LaThN2I (P21/m) by r²SCAN+rVV10 => elastic constant (C11) 64.1 GPa, elastic constant (C12) 25.8 GPa, elastic constant (C13) 35.6 GPa, elastic constant (C22) 116 GPa, elastic constant (C23) 47.6 GPa, elastic constant (C33) 107 GPa